Calculated properties

Formula; Space group; Case; Theory; Remark; Total magnetic moment per cell [Bohr magnetons]; max. atomic spin moment ms [Bohr magnetons]
MgZnSSe; P3m1; Cl substituting for S (next to 4 Zn), 1 in 12; DFT (PBE); doubtful; 0.481; 0.017
MgAl2O4; R3m; substitutional tin on the aluminum site (Sn_Al) (4-fold site), 1 out of 8; r2SCAN meta-GGA; -; 0.993; 0.309